| compound | symmetry | case | functional | remark | surface energy [J/m2] |
|---|---|---|---|---|---|
| Yb3AuIn3Ge2 (10-10) | No. 189 | 6.3 Å film | GAM | doubtful: it includes the strain energy of another functional's geometry | 0.72 |
| Ba3In2Ge2 | Immm | (100) surface, 11.2 Å film | DFT-HSE06 | doubtful: it includes the strain energy of another functional's geometry | 0.74 |
| Hg3SSe2 (100) | No. 36 | 19.2 Å film | DFT-PBEsol | - | 0.18 |
| Ba4SrZn5 | P4/mmm | (110) surface, 5.6 Å film | DFT-HSE06 | doubtful: it includes the strain energy of another functional's geometry | 0.43 |
| YRh2Sn (100) | No. 139 | 11.1 Å film | DFT (LDA) | doubtful: it includes the strain energy of another functional's geometry | 1.46 |
| TaRh6Pt5 (010) | No. 65 | 11.6 Å film | DFT-PBEsol | - | 2.38 |
| Ca5Zn4Ga | P4/mmm | (101) surface, 10.6 Å film | DFT-PBEsol | - | 0.92 |
| Ir2Ni8Zn | C2/m | (001) surface, 10.9 Å film | DFT-r2SCAN | - | 2.58 |
| TaPd3 (10-11) | No. 194 | 13.2 Å film | SevenNet-l3i5 (machine-learned potential) | - | 1.45 |
| Pd5Au | C2/m | (010) surface, 12.4 Å film | optB88-vdW | doubtful: it includes the strain energy of another functional's geometry | 1.85 |
| SrCuGe (11-20) | No. 194 | 6.2 Å film | DFT-HSE06 | doubtful: it includes the strain energy of another functional's geometry | 0.92 |
| Cu2SbTe3 | Cc | (010) surface, 7.3 Å film | DFT-HSE06 | doubtful: it includes the strain energy of another functional's geometry | 0.07 |
| LaIrSbO | P4/nmm | (100) surface, 10.5 Å film | DFT-r2SCAN | - | 1.05 |
| Sc3BC3 (110) | No. 123 | 7.0 Å film | DFT-HSE06 | doubtful: it includes the strain energy of another functional's geometry | 1.20 |
| Hf5SnSb2 (101) | No. 140 | 7.5 Å film | vdW-DF-C09 | doubtful: it includes the strain energy of another functional's geometry | 1.68 |
| Ti5Se4 (101) | No. 87 | 6.5 Å film | DFT-r2SCAN | - | 1.38 |
| YCoSn | Pnma | (100) surface, 3.6 Å film | MACE-MPA-0 (machine-learned potential) | - | 1.15 |
| TiTaPtAl3 | Amm2 | (010) surface, 11.6 Å film | DFT-PBEsol | - | 2.06 |
| PuSb | Fm-3m | (110) surface, 10.9 Å film | BLYP | doubtful: it includes the strain energy of another functional's geometry | 0.73 |
| TiTaCo2 (110) | No. 123 | 8.0 Å film | MS0 | doubtful: it includes the strain energy of another functional's geometry | 2.46 |
| SrInN (100) | No. 129 | 7.7 Å film | DFT-PBEsol | - | 0.86 |
| Nb6CN2 (10-10) | No. 162 | 9.2 Å film | PET-OMat-S (machine-learned potential) | - | 2.38 |
| BaAsF (001) | No. 63 | 10.7 Å film | DFT-PBEsol | - | 0.46 |
| HfCuGe2 | P4/nmm | (100) surface, 7.5 Å film | DFT-PBEsol | - | 1.88 |
| TiW2CrN2 | P4mm | (110) surface, 8.4 Å film | r2SCAN+rVV10 | doubtful: it includes the strain energy of another functional's geometry | 2.53 |
| LuCuZnAs2 (11-20) | No. 156 | 6.0 Å film | SevenNet-0 (machine-learned potential) | - | 0.82 |
| Zn3S2Te (10-10) | No. 186 | 3.4 Å film | MACE-MPA-0 (machine-learned potential) | - | 0.35 |
| RuSbAs (001) | No. 14 | 11.4 Å film | HISS+SOC | doubtful: it includes the strain energy of another functional's geometry | 2.18 |
| FeCoPt2 (010) | No. 8 | 4.0 Å film | SevenNet-l3i5 (machine-learned potential) | - | 1.91 |
| ordered Hg0.5Zn0.5S0.75Te0.25 (11-20) | No. 156 | 10.1 Å film | DFT-PBEsol | - | 0.10 |
| InAl8 | I4/mmm | (001) surface, 4.0 Å film | DFT (LDA) | doubtful: it includes the strain energy of another functional's geometry | 1.01 |
| YPtP (11-20) | No. 187 | 6.1 Å film | PET-MAD-S 1.6 (machine-learned potential) | - | 1.53 |